DFT-HSE06 gives hexagonal ScAgAl in P-6m2 (remark: without LO-TO splitting) a highest phonon wavenumber at q = 0 (without LO–TO splitting) of 297 cm⁻¹.
LAK predicts that orthorhombic Ta2WNb3 in Amm2 has an average DOS within approximately ±0.2 eV of the Fermi level of 1.103 states/eV per atom.
HSE06+BSE gives monoclinic barium yttrium tantalate (Ba2YTaO6) in C2/m (at the lattice parameters of Ba2LaTaO6) a binding energy Eb of the lowest-energy direct exciton of 0.773 eV and an index of refraction at 589 nm (excitons included) of 2.134.
DFT-r2SCAN predicts that tetragonal Hg2GeSiAs4 in I-4 (+1% uniaxial strain parallel to [001]) has a total energy per atom referenced to zero strain of 0.395 meV atom⁻¹ and a uniaxial stress (+ tensile, − compressive) of 0.518 GPa.
DFT (LDA) gives rhombohedral SnSi4C5 in R3m an electron effective mass m* of 0.29 mₑ.
DFT-r2SCAN predicts that Z phase (NbCrN) (+1.5% shear deformation between [100] and [001]) has a lowest zone-center optical phonon frequency (negative if imaginary) of 142.0 cm⁻¹.
PET-OMat-S (machine-learned potential) predicts that Nb4Ru in R-3m has a bulk modulus B of 195 GPa.
DFT-HSE06 predicts that tetragonal CuPt4 in I4/m has a V/N of 15 Å³ per atom.
DFT-HSE06 gives triclinic MgZnCdO3 in P1 (remark: doubtful: it includes the strain energy of another functional's geometry) an excess enthalpy over a mechanical mixture of Cc MgZn2O3 and Cc MgCd2O3 of 8.192 meV atom⁻¹.
DFT-r2SCAN predicts that tetragonal CuIn2PSe2 in I-4m2 (at 4 GPa) has a V/N of 24 Å³ per atom.
DFT-PBEsol gives monoclinic Na2H2ClF3 in Pm ((001) biaxial strain, ε = +4.5%) a theoretical minimum direct energy gap of 4.961 eV.
SOGGA gives tetragonal W3Mo3Pt2 in P-4m2 an average DOS within approximately ±0.2 eV of the Fermi level of 0.787 states/eV per atom.
HISS+SOC predicts that Ag2ZnI4 in I-4 has a lowest zone-center optical phonon frequency (negative if imaginary) of 30.57 cm⁻¹.
DFT-HSE06 gives orthorhombic BaLi3 in Pmmm (remark: doubtful: it includes the strain energy of another functional's geometry) an enthalpy of formation of 0.1 eV per atom.
N12 gives orthorhombic V2Al in Fmmm an average DOS within approximately ±0.2 eV of the Fermi level of 0.935 states/eV per atom, an average Fermi velocity of 2.891 10⁵ m/s, a ħω_p (directional average) of 4.371 eV and a direction-averaged ρλ of 9.950 10⁻¹⁶ Ω m².
rVV10 predicts that rhombohedral Ca2Rh3In in R-3m has a V/N of 20 Å³ per atom.
PET-OMat-S (machine-learned potential) predicts that orthorhombic V2Co in Fmmm (remark: doubtful: it relaxed to a cell whose proportions differ from the given one's by over 8%) has a modulus of rigidity (Hill average) of 60.38 GPa, a VRH Young's modulus of 163.8 GPa, a νH of 0.356, a polycrystalline longitudinal sound velocity of 6.117 km/s, a transverse elastic wave velocity in the polycrystal of 2.893 km/s and a Debye temperature (elastic) of 419.4 K.
HSE12 predicts that orthorhombic Au6LiAg in Cmmm has an average DOS within approximately ±0.2 eV of the Fermi level of 0.223 states/eV per atom.
WC gives tetragonal TlHCl in I4/mmm a hole conductivity effective mass (directional harmonic mean) of 0.780 mₑ, an elastic stiffness coefficient c11 of 17.12 GPa, an elastic stiffness coefficient c12 of 11.52 GPa, an elastic stiffness coefficient c13 of -1.85 GPa and an elastic stiffness coefficient c33 of 4.49 GPa.
DFT-r2SCAN predicts that tetragonal MgHf2Ir3 in P4/mmm has an enthalpy of formation of -0.9 eV per atom.
r2SCAN+rVV10 gives triclinic NiO2F2 in P-1 a V/N of 11 Å³ per atom.
HISS+SOC gives monoclinic Sc3Se2S2 in C2/m ((001) biaxial strain, ε = +1%) a theoretical bandgap of 0.0 eV.
DFT-HSE06 predicts that ScNbP2 in R-3m has an average DOS within approximately ±0.2 eV of the Fermi level of 0.299 states/eV per atom and an average Fermi velocity of 5.778 10⁵ m/s.
DFT-HSE06 predicts that V2Ru3Cu in P4/mmm has a theoretical bandgap of 0.0 eV.